PBEsol on HSE06 geometries predicts that Si on Hf's site next to Zr on Hf's site in HfO2 (Pca21) (charge -1, spin 1/2, about C1 symmetry, nucleus: Hf with 7 O at 2.11 to 2.25 Å, 3.28 Å from the atom with the most spin) (remark: the electron may be partly the host's own) has a site spin magnetisation (Voronoi-cell integration) of 0.010 electrons.